With DFT (PBEsol), we obtain for Ti2WCr3 [#123] a net magnetization of 0.1 μB/atom.

Calculations on the (11-20) surface of BaCuZn2 [R3m] (6.5 Å film) with PET-OMat-S (machine-learned potential) yield a surface energy σ of 0.6 J/m^2.

Calculations on the YbCu2Si2 (100) surface [#139] (5.9 Å film) with r2SCAN+SOC (remark: doubtful) yield a work function of 4.3 eV.

With DFT (PBEsol), we obtain for Sn_Zr in Zr2Si [#140] (1 in 16) a D(E) averaged from about 0.4 eV below to about 0.4 eV above E_F of 0.588 states/eV per atom.

Calculations on ZnMoF6 [#148] with r2SCAN+rVV10 yield a net magnetization of 0.2 μB/atom.

Calculations on Ge_In in HfAuIn [#187] (1 in 12) with DFT (r2SCAN) (remark: doubtful) yield a D(E) averaged from about 0.4 eV below to about 0.4 eV above E_F of 0.414 states/eV per atom.

With hybrid DFT (HSE06), we obtain for the Sc2O (11-20) surface [#164] (4.8 Å film) a D(E) averaged from about 0.2 eV below to about 0.2 eV above E_F of 0.579 states/eV per atom.

Calculations on Co_Li (site 1 of 2) in Li2BeSiTe4 [#82] (1 in 8) with DFT (r2SCAN) yield a substitution energy of 2.8 eV.

Calculations on neutral Li_i in KInP [#12] (36-atom cell, from the pure elements) with SevenNet-l3i5 (machine-learned potential) yield a formation enthalpy of 0.3 eV.

Calculations on W_Pu in rocksalt PuBi (1 in 16) with DFT (LDA) yield a D(E) averaged from about 0.4 eV below to about 0.4 eV above E_F of 3.774 states/eV per atom, a spin polarization P close to the Fermi level of 92.11 % and a largest on-site spin moment of 5.026 μB.

Calculations on HfRuPdGa [#119] with hybrid DFT (HSE06) yield a D(E) averaged from about 0.2 eV below to about 0.2 eV above E_F of 0.208 states/eV per atom and a Fermi-surface average of v_F of 8.626 10⁵ m/s.

With DFT (PBEsol), we obtain for the BaMg2Ag4Zn (11-20) surface [#166] (9.2 Å film) a work function of 3.5 eV.